First-principles data

According to optB88-vdW, BaAg2 (P6/mmm) (remark: doubtful: it includes the strain energy of another functional's geometry) has a heat of formation of -0.37 eV/atom.
According to HISS, Sb substituting for Nb in NiAs-type NbS (P63/mmc) (1 in 24) has a near-Fermi-level density of states (DOS, window half-width ≈ 0.4 eV) of 0.456 states/eV per atom.
At the PET-MAD-S 1.6 (machine-learned potential) level, ordered Sn2HgSe0.5STe1.5 (Pm) shows a volume per atom of 30.7 Å³/atom.
At the DFT-PBEsol level, B19 MoRh shows a near-Fermi-level density of states (DOS, window half-width ≈ 0.2 eV) of 0.771 states/eV per atom and a Fermi velocity averaged over the Fermi surface of 5.168 10⁵ m/s.
According to DFT-PBEsol, Hg substituting for Ag in La2Ag2O5 (C2/m) (1 in 8) has an energy of substitution of -0.09 eV.
At the DFT-HSE06 level, S substituting for C in 3C-SiC (F-43m) (1 in 27) shows a calculated largest energy gap near the Fermi level of 2.015 eV and a calculated energy of the lowest unoccupied state relative to the highest occupied state of 0.212 eV. Experimentally, undoped SiC (3C, F-43m) has a band gap of 2.2 eV (bulk).
At the rev-vdW-DF2 level, Mo3VTe2Se6 (Pm) shows a near-Fermi-level density of states (DOS, window half-width ≈ 0.4 eV) of 0.438 states/eV per atom.
At the DD-r2SCANH level, Rb2SrZn2S4 (C2/m) shows a calculated band-gap energy of 4.07 eV.
At the DFT-r2SCAN level, IrRhZn4Si2 (P-6m2) shows a volume per atom of 14.6 Å³/atom.
At the DFT-r2SCAN level, a substitutional Au impurity at the Al site in TiSi2-type RuAl2 (sublattice concentration 1/16) shows a cell parameter a of 4.710 Å, a lattice constant b of 8.017 Å, a unit cell dimension c of 8.862 Å, an average nearest-neighbor distance at the 10-coordinate dopant site of 2.687 Å and a change in cell volume per atom of 1.438 %.
According to DFT-PBEsol, Ac2SH4 (R-3m) has a cell parameter a of 4.152 Å and a unit cell dimension c of 22.44 Å.
According to DFT-PBEsol, neutral interstitial N in LaScGa6 (P4/mmm) (32 atoms/cell) has a near-Fermi-level density of states (DOS, window half-width ≈ 0.4 eV) of 0.434 states/eV per atom.
According to DFT-HSE06, a substitutional Ge impurity at the O site (site 3 of 9) in Ba2Ru7O18 (P-1) (sublattice concentration 1/18) (remark: doubtful: the average over energy may be far from the value at the Fermi level itself, and can even change the other way) has a near-Fermi-level density of states (DOS, window half-width ≈ 0.4 eV) of 0.272 states/eV per atom.
At the DFT-r2SCAN level, LiRuO3 (C2/m) shows a cell parameter a of 4.936 Å, a lattice constant b of 8.517 Å, a unit cell dimension c of 4.966 Å, a density of 5.124 g/cm³, a mean NN distance of 1.954 Å and a lattice angle β of the conventional cell of 104.4 degrees.
At the DFT-r2SCAN level, a neutral In-on-Al antisite (site 1 of 4) in InAl2Sb3 (Pm) (48-atom cell) shows an average displacement of first-nearest-neighbor atoms away from the defect site of 0.124 Å and a maximum change in position of a host atom of 0.129 Å.
At the DFT-r2SCAN level, the (100) face of Cd5HgTe6 (C2) (6.9 Å thick) shows a γ_surf of 0.29 J m⁻².